First-principles data

1. Ag2In3Sn3 [C222]: DFT (r2SCAN) D(E) averaged from about 0.4 eV below to about 0.4 eV above EF 0.364 states/eV per atom